First-principles data

1. CrMnRu [Imma], ruthenium-99 Mössbauer spectra: r2SCAN meta-GGA Ru Mössbauer isomer shift with respect to ruthenium metal -0.13 mm/s, electric quadrupole interaction parameter eQV_zz for ruthenium -0.11 mm/s, principal component of the electric field gradient at the ruthenium site -1.43 ×10²¹ V/m², Ru-site field-gradient asymmetry parameter 0.89
2. LaCoRuGe2 [I-4m2], ruthenium-99 Mössbauer spectra: r2SCAN meta-GGA Ru Mössbauer isomer shift with respect to ruthenium metal -0.36 mm/s, electric quadrupole interaction parameter eQV_zz for ruthenium -0.07 mm/s, principal component of the electric field gradient at the ruthenium site -0.89 ×10²¹ V/m², Ru-site field-gradient asymmetry parameter 0.00
3. La3RuRh [P21/c], 99Ru Mössbauer spectrum: r2SCAN meta-GGA Ru Mössbauer isomer shift with respect to ruthenium metal 0.07 mm/s, electric quadrupole interaction parameter eQV_zz for ruthenium -0.76 mm/s, principal component of the electric field gradient at the ruthenium site -9.83 ×10²¹ V/m², Ru-site field-gradient asymmetry parameter 0.54
4. Y2RuSn2 [Ibam], ruthenium-99 Mössbauer spectra: r2SCAN meta-GGA Ru Mössbauer isomer shift with respect to ruthenium metal -0.37 mm/s, electric quadrupole interaction parameter eQV_zz for ruthenium 0.49 mm/s, principal component of the electric field gradient at the ruthenium site 6.31 ×10²¹ V/m², Ru-site field-gradient asymmetry parameter 0.67
5. Ca2RuIrGe2 [Ibam], ruthenium-99 Mössbauer spectra: r2SCAN meta-GGA Ru Mössbauer isomer shift with respect to ruthenium metal -0.45 mm/s, electric quadrupole interaction parameter eQV_zz for ruthenium 0.46 mm/s, principal component of the electric field gradient at the ruthenium site 5.91 ×10²¹ V/m², Ru-site field-gradient asymmetry parameter 0.94
6. Ca4Mn3RuSi4 [P-4m2], ruthenium-99 Mössbauer spectra: r2SCAN meta-GGA Ru Mössbauer isomer shift with respect to ruthenium metal -0.28 mm/s, electric quadrupole interaction parameter eQV_zz for ruthenium 0.16 mm/s, principal component of the electric field gradient at the ruthenium site 2.03 ×10²¹ V/m², Ru-site field-gradient asymmetry parameter 0.00
7. Au2RuCl6 [C2/c], ruthenium-99 Mössbauer spectra: r2SCAN+rVV10 Ru Mössbauer isomer shift with respect to ruthenium metal -0.44 mm/s, electric quadrupole interaction parameter eQV_zz for ruthenium 1.03 mm/s, principal component of the electric field gradient at the ruthenium site 13.3 ×10²¹ V/m², Ru-site field-gradient asymmetry parameter 0.03
8. Sc4Ru2PtSn [R-3m], ruthenium-99 Mössbauer spectra: r2SCAN meta-GGA Ru Mössbauer isomer shift with respect to ruthenium metal -0.15 mm/s, electric quadrupole interaction parameter eQV_zz for ruthenium -0.06 mm/s, principal component of the electric field gradient at the ruthenium site -0.75 ×10²¹ V/m², Ru-site field-gradient asymmetry parameter 0.00
9. CaRuGe2 [P21/m], ruthenium-99 Mössbauer spectra: r2SCAN meta-GGA Ru Mössbauer isomer shift with respect to ruthenium metal -0.41 mm/s, electric quadrupole interaction parameter eQV_zz for ruthenium -0.25 mm/s, principal component of the electric field gradient at the ruthenium site -3.26 ×10²¹ V/m², Ru-site field-gradient asymmetry parameter 0.73
10. Yb2RuB6 [Pbam], ruthenium-99 Mössbauer spectra: r2SCAN meta-GGA Ru Mössbauer isomer shift with respect to ruthenium metal -0.18 mm/s, electric quadrupole interaction parameter eQV_zz for ruthenium -0.27 mm/s, principal component of the electric field gradient at the ruthenium site -3.48 ×10²¹ V/m², Ru-site field-gradient asymmetry parameter 0.23
11. Co2RuGa4 [I4/mmm], ruthenium-99 Mössbauer spectra: r2SCAN meta-GGA Ru Mössbauer isomer shift with respect to ruthenium metal -0.46 mm/s, electric quadrupole interaction parameter eQV_zz for ruthenium -0.07 mm/s, principal component of the electric field gradient at the ruthenium site -0.93 ×10²¹ V/m², Ru-site field-gradient asymmetry parameter 0.00
12. TlRuTeO6 [P312], 99Ru Mössbauer spectrum: r2SCAN meta-GGA Ru Mössbauer isomer shift with respect to ruthenium metal 0.03 mm/s, electric quadrupole interaction parameter eQV_zz for ruthenium 0.23 mm/s, principal component of the electric field gradient at the ruthenium site 2.95 ×10²¹ V/m², Ru-site field-gradient asymmetry parameter 0.20
13. MgRuIr2Ga4 [R-3m], ruthenium-99 Mössbauer spectra: r2SCAN meta-GGA Ru Mössbauer isomer shift with respect to ruthenium metal -0.75 mm/s, electric quadrupole interaction parameter eQV_zz for ruthenium -0.08 mm/s, principal component of the electric field gradient at the ruthenium site -1.08 ×10²¹ V/m², Ru-site field-gradient asymmetry parameter 0.00
14. Y2RuIr3Ga4 [P-4m2], ruthenium-99 Mössbauer spectra: r2SCAN meta-GGA Ru Mössbauer isomer shift with respect to ruthenium metal -0.39 mm/s, electric quadrupole interaction parameter eQV_zz for ruthenium 0.96 mm/s, principal component of the electric field gradient at the ruthenium site 12.4 ×10²¹ V/m², Ru-site field-gradient asymmetry parameter 0.00
15. YbMg2RuH8 [P-3m1], ruthenium-99 Mössbauer spectra: r2SCAN meta-GGA Ru Mössbauer isomer shift with respect to ruthenium metal -0.08 mm/s, electric quadrupole interaction parameter eQV_zz for ruthenium 0.07 mm/s, principal component of the electric field gradient at the ruthenium site 0.93 ×10²¹ V/m², Ru-site field-gradient asymmetry parameter 0.00
16. CuRuO3F [P-1], 99Ru Mössbauer spectrum: r2SCAN meta-GGA Ru Mössbauer isomer shift with respect to ruthenium metal -0.04 mm/s, electric quadrupole interaction parameter eQV_zz for ruthenium 0.44 mm/s, principal component of the electric field gradient at the ruthenium site 5.67 ×10²¹ V/m², Ru-site field-gradient asymmetry parameter 0.96
17. Ca4Pu3RuN8 [R-3m], ruthenium-99 Mössbauer spectra: r2SCAN meta-GGA Ru Mössbauer isomer shift with respect to ruthenium metal -0.70 mm/s, electric quadrupole interaction parameter eQV_zz for ruthenium -0.61 mm/s, principal component of the electric field gradient at the ruthenium site -7.81 ×10²¹ V/m², Ru-site field-gradient asymmetry parameter 0.00
18. Sr2RhRuO8 [P1], 99Ru Mössbauer spectrum: r2SCAN meta-GGA Ru Mössbauer isomer shift with respect to ruthenium metal 0.53 mm/s, electric quadrupole interaction parameter eQV_zz for ruthenium 0.57 mm/s, principal component of the electric field gradient at the ruthenium site 7.37 ×10²¹ V/m², Ru-site field-gradient asymmetry parameter 0.13
19. Y2RuPtC [P4/mmm], ruthenium-99 Mössbauer spectra: r2SCAN meta-GGA Ru Mössbauer isomer shift with respect to ruthenium metal -0.03 mm/s, electric quadrupole interaction parameter eQV_zz for ruthenium -2.32 mm/s, principal component of the electric field gradient at the ruthenium site -30.0 ×10²¹ V/m², Ru-site field-gradient asymmetry parameter 0.00
20. LaRuRh2Ga4 [R-3m], ruthenium-99 Mössbauer spectra: r2SCAN meta-GGA Ru Mössbauer isomer shift with respect to ruthenium metal -0.66 mm/s, electric quadrupole interaction parameter eQV_zz for ruthenium -0.23 mm/s, principal component of the electric field gradient at the ruthenium site -3.00 ×10²¹ V/m², Ru-site field-gradient asymmetry parameter 0.00
21. FeNiRuAl [F-43m], ruthenium-99 Mössbauer spectra: r2SCAN meta-GGA Ru Mössbauer isomer shift with respect to ruthenium metal -0.23 mm/s, electric quadrupole interaction parameter eQV_zz for ruthenium 0.00 mm/s
22. La6MgRu2 [C2/m], ruthenium-99 Mössbauer spectra: r2SCAN meta-GGA Ru Mössbauer isomer shift with respect to ruthenium metal -0.11 mm/s, electric quadrupole interaction parameter eQV_zz for ruthenium 1.57 mm/s, principal component of the electric field gradient at the ruthenium site 20.2 ×10²¹ V/m², Ru-site field-gradient asymmetry parameter 0.05
23. Ba2Ru2Ge2N [C2/m], ruthenium-99 Mössbauer spectra: r2SCAN meta-GGA Ru Mössbauer isomer shift with respect to ruthenium metal -0.21 mm/s, electric quadrupole interaction parameter eQV_zz for ruthenium 0.10 mm/s, principal component of the electric field gradient at the ruthenium site 1.31 ×10²¹ V/m², Ru-site field-gradient asymmetry parameter 0.85
24. TaFeRuGe [F-43m], ruthenium-99 Mössbauer spectra: r2SCAN meta-GGA Ru Mössbauer isomer shift with respect to ruthenium metal -0.28 mm/s, electric quadrupole interaction parameter eQV_zz for ruthenium -0.05 mm/s, principal component of the electric field gradient at the ruthenium site -0.58 ×10²¹ V/m², Ru-site field-gradient asymmetry parameter 0.00
25. Tb7RuI12 [R-3], ruthenium-99 Mössbauer spectra: r2SCAN+rVV10 Ru Mössbauer isomer shift with respect to ruthenium metal 0.52 mm/s, electric quadrupole interaction parameter eQV_zz for ruthenium 0.95 mm/s, principal component of the electric field gradient at the ruthenium site 12.2 ×10²¹ V/m², Ru-site field-gradient asymmetry parameter 0.00
26. Sc3Zr3RuTe2 [P-62m], ruthenium-99 Mössbauer spectra: r2SCAN meta-GGA Ru Mössbauer isomer shift with respect to ruthenium metal 0.32 mm/s, electric quadrupole interaction parameter eQV_zz for ruthenium 1.33 mm/s, principal component of the electric field gradient at the ruthenium site 17.2 ×10²¹ V/m², Ru-site field-gradient asymmetry parameter 0.00
27. LaRuPtGe2 [P4/nmm], ruthenium-99 Mössbauer spectra: r2SCAN meta-GGA Ru Mössbauer isomer shift with respect to ruthenium metal -0.43 mm/s, electric quadrupole interaction parameter eQV_zz for ruthenium 0.60 mm/s, principal component of the electric field gradient at the ruthenium site 7.70 ×10²¹ V/m², Ru-site field-gradient asymmetry parameter 0.00
28. MnRuRhAl [F-43m], ruthenium-99 Mössbauer spectra: r2SCAN meta-GGA Ru Mössbauer isomer shift with respect to ruthenium metal -0.34 mm/s, electric quadrupole interaction parameter eQV_zz for ruthenium -0.03 mm/s, principal component of the electric field gradient at the ruthenium site -0.40 ×10²¹ V/m², Ru-site field-gradient asymmetry parameter 0.00
29. HgPuRuO6 [C2/c], ruthenium-99 Mössbauer spectra: r2SCAN meta-GGA Ru Mössbauer isomer shift with respect to ruthenium metal -0.03 mm/s, electric quadrupole interaction parameter eQV_zz for ruthenium -0.17 mm/s, principal component of the electric field gradient at the ruthenium site -2.14 ×10²¹ V/m², Ru-site field-gradient asymmetry parameter 0.01
30. ThRuAl [Pnma], 99Ru Mössbauer spectrum: r2SCAN meta-GGA Ru Mössbauer isomer shift with respect to ruthenium metal -0.01 mm/s, electric quadrupole interaction parameter eQV_zz for ruthenium 0.75 mm/s, principal component of the electric field gradient at the ruthenium site 9.73 ×10²¹ V/m², Ru-site field-gradient asymmetry parameter 0.70
31. YTaRu2 [P4/mmm], ruthenium-99 Mössbauer spectra: r2SCAN meta-GGA Ru Mössbauer isomer shift with respect to ruthenium metal -0.07 mm/s, electric quadrupole interaction parameter eQV_zz for ruthenium 0.24 mm/s, principal component of the electric field gradient at the ruthenium site 3.10 ×10²¹ V/m², Ru-site field-gradient asymmetry parameter 0.00
32. CrRu4Al3 [I4/mmm], ruthenium-99 Mössbauer spectra: r2SCAN meta-GGA Ru Mössbauer isomer shift with respect to ruthenium metal -0.28 mm/s, electric quadrupole interaction parameter eQV_zz for ruthenium 0.24 mm/s, principal component of the electric field gradient at the ruthenium site 3.06 ×10²¹ V/m², Ru-site field-gradient asymmetry parameter 0.41